Ti3Cr2Si3 (space group P6_3/mcm, #193) / WC (remark: doubtful: the average over energy may be far from the value at the Fermi level itself, and can even change the other way) / DOS near EF (about ±0.4 eV) 0.798 states/eV per atom
LaGe3 (space group R-3m), Si substituting for Ge (12-fold site), 2.78% Si / PBEsol (remark: doubtful) / DOS near EF (about ±0.4 eV) 0.484 states/eV per atom